{"compound": "cubic Y4PN3", "space_group": "Pm-3m, No. 221", "method": "SevenNet-l3i5 (machine-learned potential)", "ΔHf [eV per atom]": -1.5}